{"compound": "amorphous HfO2 with 6.7 OH per nm², then modified (added HCl: 0.8 per nm²)", "system": "recoil ejection of Cl from the surface, T = 0 K, cell area A = 1.19 nm², E_recoil = 6.928 eV, outward and ⊥ surface, Cl bound to 1 surface Hf, height −1.27 Å relative to the topmost atom, single trajectory", "method": "r2SCAN molecular dynamics", "remark": "a learned potential made the glass", "instantaneous restoring force experienced by Cl at time 67.2 fs [eV/Å]": 0.67}
{"compound": "initially bare TiN(111), ending in Ti, then modified (N replaced by 3 Cl: 3.2 per nm²)", "system": "recoil ejection of Cl from the surface, kick along the outward normal to the Cl atom, which has 3 Cl-Ti bonds to the surface and is outermost, 0.93 nm² cell at 0 K, one trajectory after a recoil of 5.047 eV", "method": "r2SCAN molecular dynamics", "instantaneous restoring force experienced by Cl at time 10.07 fs [eV/Å]": 2.00, "instantaneous restoring force experienced by Cl at time 21.82 fs [eV/Å]": 1.82, "instantaneous restoring force experienced by Cl at time 35.43 fs [eV/Å]": 1.46, "instantaneous restoring force experienced by Cl at time 48.54 fs [eV/Å]": 1.14, "instantaneous restoring force experienced by Cl at time 65.38 fs [eV/Å]": 0.77, "instantaneous restoring force experienced by Cl at time 85.03 fs [eV/Å]": 0.49}